First-principles data

Formula; Symmetry; Theory; Mean atomic volume [Å³/atom]
PtNi3Si4 (platinum nickel silicide); P21/m; SevenNet-0 (machine-learned potential); 13
Zr2TiSe6 (zirconium titanium selenide); P-31m; rev-vdW-DF2; 24
intermetallic TaNbW4; P-1; r2SCAN meta-GGA; 16
CsHF2; C2/m; r2SCAN meta-GGA; 23
PdPt3Se8 (palladium platinum selenide); R-3; MACE-MPA-0 (machine-learned potential); 20
scheelite-type cesium pertechnetate; -; MACE-MPA-0 (machine-learned potential); 23
In4Al2AsSb5; C2; MACE-MPA-0 (machine-learned potential); 33
intermetallic Ca2PdAu; Fm-3m; r2SCAN meta-GGA; 23